Computed values

| compound | symmetry | method | remark | enthalpy of mixing ΔH_mix from the P321 end members PtI3 and NiI3 [meV atom⁻¹] |
|---|---|---|---|---|
| I9NiPt2 | P321 | DFT (r2SCAN) | doubtful: it includes the strain energy of another functional's geometry | -30.15 |